At the LDA level, Sb incorporated on the Sn sublattice (7-fold site) in Co3Sn7 [Im-3m, cubic] (1 in 28) (remark: doubtful: it includes the strain energy of another functional's geometry) shows a substitution energy of 0.26 eV.
At the HSE06 level, Ga incorporated on the Al sublattice in purple plague (Al2Au) (1 in 16) (remark: doubtful: it includes the strain energy of another functional's geometry) shows a substitution energy of 0.37 eV.
According to vdW-DF2, Br incorporated on the O sublattice in delafossite AgAlO2 [R-3m, rhombohedral] (1 in 14) (remark: doubtful: it includes the strain energy of another functional's geometry) has a substitution energy of 4.98 eV.
According to HSE06, N incorporated on the S sublattice in Fe3O3S2Sr2 [Pbam, orthorhombic] (1 in 8) has a substitution energy of 4.13 eV.